- monoclinic BiSbS<sub>2</sub>Te (P2/m): optB86b-vdW (remark: doubtful: the cell and its end members may not have kept one structure) energy of mixing ΔE<sub>mix</sub> (reference states: Bi<sub>2</sub>S<sub>2</sub>Te and Sb<sub>2</sub>S<sub>2</sub>Te, both in space group R-3m) 0.308 meV/atom